{"compound": "Cd₂CuP₂O₈ (001)", "space_group": "P1̄, no. 2", "system": "film thickness 6.5 Å", "method": "DFT-PBEsol", "magnetic moment per atom [μB/atom]": 0.08}
{"compound": "Ba₂CPNBr₂", "space_group": "Cm, no. 8", "method": "DFT (LDA)", "harmonic mean of the directional hole effective masses [mₑ]": 1.841}
{"compound": "KH₃Cu₂P₂O₈F₂", "space_group": "C2/m, no. 12", "system": "V_{O}⁰ (site 3 of 3), 36-atom supercell", "method": "DFT-r2SCAN", "average displacement of first-nearest-neighbor atoms away from the defect site [Å]": -0.339, "maximum displacement of a host atom from its unrelaxed position [Å]": 0.866}
{"compound": "CoNi3", "space_group": "P4/mmm", "method": "MEAM (force field)", "remark": "without LO-TO splitting", "maximum zone-center phonon frequency (no LO-TO splitting) [cm^-1]": 316}